Simulation summary

wurtzite aluminium nitride, $\mathrm{Y_{Al}}$-$\mathrm{V_{N}}$, charge +2, spin 1/2, about Cs symmetry, nucleus: N with 4 Al at 1.84 to 1.92 Å, 1.84 Å from the atom with the most spin, mean of 2 alike by HSE06 -> principal ¹⁴N hyperfine value (smallest in size) 5.81 MHz, principal ¹⁴N hyperfine value (middle in size) 5.89 MHz, principal ¹⁴N hyperfine value (largest in size) 11.9 MHz, core-polarization part of the isotropic ¹⁴N hyperfine coupling -1.81 MHz